{"formula": "amorphous gallium-zinc oxide (1:5 Ga:Zn)", "case": "Zn atom (bonded to 4 O; 3.82 Å from the defect) at interstitial H (charge -1; as a hydroxyl; nearest metals Zn at 2.3 Å, Zn at 2.5 Å, Zn at 2.8 Å, Zn at 3.0 Å and Zn at 3.4 Å)", "xc": "DFT (r2SCAN)", "remark": "not checked against measurements; a learned potential made the glass; metals trap two of the electrons, and in HSE06 such forms are almost never as stable as charge +1; includes a lasting rearrangement of the glass; without the cell's charged background, about 0.2 eV higher per unit of positive charge; with the core hole its sign may differ", "Zn 1s binding energy shift in the initial-state approximation, relative to the Zn mean in the pristine film [eV]": 0.28, "initial-state Zn 1s core-level binding energy shift relative to the same atom in the defect-free structure [eV]": -0.01}